DFT results

crystal	symmetry	case	theory	remark	E_form [eV]
orthorhombic MnNiGe	Pnma	neutral Mn vacancy, 24-atom cell, from the pure elements	MACE-MPA-0 (machine-learned potential)	-	0.9
hafnium nickel silicide (Hf2NiSi2)	No. 127	neutral Ni on the Si site (Ni_Si), pure-element reservoirs, 30-atom supercell	SevenNet-0 (machine-learned potential)	-	1.2
Ta2MoRh9 intermetallic	No. 123	neutral Ta monovacancy (V_Ta), pure-element reservoirs, 48-atom supercell	r2SCAN+SOC	doubtful: it includes the strain energy of another functional's geometry	4.0
IrCo14Pt intermetallic	No. 123	neutral Co monovacancy (V_Co) (site 1 of 5), pure-element reservoirs, 32-atom supercell	PET-OMat-S (machine-learned potential)	-	1.8
RbLaSiC4N8	No. 82	neutral N monovacancy (V_N) (3-fold site), pure-element reservoirs, 30-atom supercell	r2SCAN	-	3.2
Ta3WS7Se	No. 8	neutral S self-interstitial (S_i), pure-element reservoirs, 36-atom supercell	r2SCAN	doubtful: it includes the strain energy of another functional's geometry	1.9
La3Rh2In3 intermetallic	No. 2	neutral La monovacancy (V_La) (14-fold site), pure-element reservoirs, 32-atom supercell	PBEsol	-	2.5
Yb4Bi3	I-43d	neutral Xe interstitial, 28-atom cell, Yb-rich	HSE06	doubtful: it includes the strain energy of another functional's geometry	7.4
zirconium tantalum sulfide (Zr3TaS8)	No. 166	neutral C in an interstitial position (C_i), pure-element reservoirs, 24-atom supercell	PET-OMAD-S (machine-learned potential)	doubtful: it includes the strain energy of another functional's geometry	2.1
Zn4STe3	No. 1	neutral Te monovacancy (V_Te) (site 2 of 3), pure-element reservoirs, 32-atom supercell	OFR2	doubtful: it includes the strain energy of another functional's geometry	3.4
Au4Zn3In intermetallic	No. 123	neutral Zn monovacancy (V_Zn) (site 2 of 3), pure-element reservoirs, 32-atom supercell	HSE06	doubtful: it includes the strain energy of another functional's geometry	0.6
La2Pd3ZnGe4	P-4m2	neutral Zn interstitial, 30-atom cell, from the pure elements	optB88-vdW	doubtful: it includes the strain energy of another functional's geometry	2.4
Y2TeSe	P4mm	neutral Se vacancy, 32-atom cell, from the pure elements	OFR2	doubtful: it includes the strain energy of another functional's geometry	4.1
In2Ga8P5Sb5	Cm	neutral Sb vacancy (site 1 of 5), 40-atom cell, from the pure elements	mBEEF	doubtful: it includes the strain energy of another functional's geometry	2.5
RuCo2PtAl4 intermetallic	No. 65	neutral Pt on the Ru site (Pt_Ru), pure-element reservoirs, 32-atom supercell	r2SCAN	-	-0.9
hafnium cobalt germanide (HfCoGe)	No. 129	neutral Co monovacancy (V_Co), pure-element reservoirs, 24-atom supercell	LDA	doubtful: it includes the strain energy of another functional's geometry	1.5
V3Cr2Al2	R-3m	neutral Cr vacancy, 28-atom cell, from the pure elements	GAM	doubtful: it includes the strain energy of another functional's geometry	3.2
Pt4NiCu11 intermetallic	No. 69	neutral Pt on the Cu site (Pt_Cu) (site 5 of 5), pure-element reservoirs, 32-atom supercell	PBEsol	-	0.2
ScRh4Ga3 intermetallic	No. 47	neutral Sc on the Rh site (Sc_Rh) (next to 6 Ga, 6 Rh and 2 Sc), pure-element reservoirs, 32-atom supercell	mBEEF	doubtful: it includes the strain energy of another functional's geometry	1.5
Sc5Se4S	No. 87	neutral Sc monovacancy (V_Sc) (next to 2 S and 4 Se), pure-element reservoirs, 30-atom supercell	PET-MAD-S 1.6 (machine-learned potential)	-	0.8
Mg2OS	Pmmn	neutral S interstitial, 32-atom cell, from the pure elements	OFR2	doubtful: it includes the strain energy of another functional's geometry	2.2
indium gallium nitride (In2Ga3N5)	No. 44	neutral Ga on the In site (Ga_In), pure-element reservoirs, 30-atom supercell	PET-OMat-S (machine-learned potential)	-	-1.0
Ti5Mo intermetallic	No. 2	neutral Ti monovacancy (V_Ti) (13-fold site), 36-atom supercell, Mo-rich conditions	PBEsol	-	2.5
WMo11	Immm	neutral Mo vacancy (site 3 of 5), 24-atom cell, Mo-rich	r2SCAN+SOC	-	3.3
scandium titanium vanadium oxide (Sc2TiVO6)	No. 146	neutral Sc monovacancy (v_Sc) (site 2 of 2), pure-element reservoirs, 40-atom supercell	r2SCAN+D3(BJ)-ATM	not the ground state	5.5
Mg3S2Se	Cc	neutral S vacancy (site 2 of 2), 48-atom cell, from the pure elements	PBEsol	-	4.2
strontium lanthanum silicide (SrLaSi4)	No. 119	neutral Sr monovacancy (V_Sr), pure-element reservoirs, 30-atom supercell	r2SCAN+SOC	doubtful: it includes the strain energy of another functional's geometry	3.1
InGa7P2As6	No. 1	neutral Ga monovacancy (V_Ga) (site 5 of 7), pure-element reservoirs, 32-atom supercell	PET-MAD-S 1.6 (machine-learned potential)	-	4.1
strontium calcium tungsten nitride (SrCa2WN4)	No. 31	neutral W monovacancy (V_W), pure-element reservoirs, 32-atom supercell	r2SCAN-L	doubtful: it includes the strain energy of another functional's geometry	8.3
Mg4La2IrCu	Amm2	neutral Mg vacancy (next to 2 Cu, 1 Ir, 5 La and 4 Mg), 24-atom cell, from the pure elements	r2SCAN	-	1.6
niobium molybdenum silicide (NbMoSi)	No. 62	neutral Si monovacancy (V_Si), pure-element reservoirs, 24-atom supercell	HSE06	doubtful: it includes the strain energy of another functional's geometry	3.4
KCrC4H4O10	No. 12	neutral F in an interstitial position (F_i), pure-element reservoirs, 40-atom supercell	r2SCAN	-	-1.0